Simulation summary

When the band of the bend of OH bonded to Si (the higher in wavenumber of 2 such; one mode per cell) at the reacting site before the step O-Hf(C5H5)2Cl* + H2O → O-Hf(C5H5)2(OH)* + HCl (earlier: HfCp2Cl2 binds at O-H and loses Cl as HCl) on α-cristobalite SiO2(101) with 4.9 single silanols per nm² (1.6 nm² cell) is calculated with r2SCAN+rVV10, the relative contribution of the named vibration to the band is 76 %.
We ran LAK on r2SCAN geometries on an O atom (bonded to 3 Ga; 3.76 Å from the defect) at an O vacancy (charge 0; the missing O was bonded to 4 Ga; nearest metals Ga at 1.9 Å, Ga at 1.9 Å, Ga at 2.4 Å, Ga at 2.8 Å and Ga at 3.1 Å) in amorphous In-Ga-O with In:Ga = 1:5 (remark: such values missed their lab check; a learned potential made the glass; includes a lasting rearrangement of the glass) and found that its ¹⁷O quadrupole coupling constant (C_Q) is 4.24 MHz.